Task: estimate the HSE06 with r2SCAN's spin-orbit shift result for a WSSe/PtSeS heterobilayer.
Answer: calculated bandgap of PtSeS 2.11 eV and calculated bandgap of WSSe 1.90 eV

Task: estimate the r2SCAN+rVV10 with HSE06 band edges result for 1L GaTe supported on Ti(0001) (remark: this method failed a lab check: a barrier's change between two contacts, against spectra).
Answer: Schottky barrier to the conduction band 0.669 eV and Schottky barrier to the valence band 1.45 eV

Q: What does r2SCAN+rVV10 give for Fm-3m MgO(100) on P-4m2 AlInP2(100) [zincblende (110)], fit 2?
A: The work of interfacial separation is 0.472 J/m^2, the smallest cross-interface atomic separation is 1.85 angstrom and the interface dipole (ID) is -1.57 eV.

Task: estimate the r2SCAN+rVV10 result for Fm-3m LiBr(100) on P-3m1 AgScSe2(10-10), fit 3.
Answer: work of interfacial separation 0.445 J/m^2, smallest cross-interface atomic separation 2.51 angstrom and interface dipole (ID) -1.04 eV

Task: estimate the r2SCAN+rVV10 result for tetragonal TaO2(101) on top of rhombohedral Al2O3(0001), fit 4 (remark: this method failed a lab check: work of separation).
Answer: work of interfacial separation 1.38 J/m^2

Q: What does r2SCAN+rVV10 with HSE06 band edges give for the orthorhombic V3B4(001)/cubic MgO(100) interface, fit 2 (remark: this method failed a lab check: a barrier's change between two metals on one substrate)?
A: The Schottky barrier to the conduction band is 2.10 eV and the Schottky barrier to the valence band is 4.60 eV.

Q: What does r2SCAN+rVV10 give for cubic Ti2C(100) on top of cubic ScNiSb(100)?
A: The smallest cross-interface atomic separation is 2.38 angstrom and the interface dipole (ID) is 0.202 eV.

Q: What does r2SCAN give for CaHfO3 in R3c?
A: The clamped-ion permittivity ε∞ computed with the r2SCAN functional is 3.99.

Task: estimate the r2SCAN+rVV10 result for cubic Au(111) on top of cubic CsPbBr3(110), fit 3 (remark: this method failed a lab check: work of separation).
Answer: work of interfacial separation 0.484 J/m^2

Q: What does r2SCAN+rVV10 give for cubic NbIr3(100) on top of cubic CuI(100)?
A: The smallest cross-interface atomic separation is 2.58 angstrom and the interface dipole (ID) is -0.513 eV.

Q: What does r2SCAN+rVV10 give for the W(110)/Al-ended V2AlC(0001) interface?
A: The work of separation (WoS) is 4.33 J/m^2, the W_adh (upper limit 2 × metal surface energy) is 4.33 J/m^2, the Young's contact angle is 83.9 degrees and the vertical distance across the interface is 2.21 angstrom.

Q: What does r2SCAN+rVV10 with HSE06 band edges give for cubic NaCl(100) on a cubic AlSb(100) substrate?
A: The Ev(NaCl) - Ev(AlSb) is -4.61 eV and the Ec(NaCl) - Ec(AlSb) is 0.520 eV.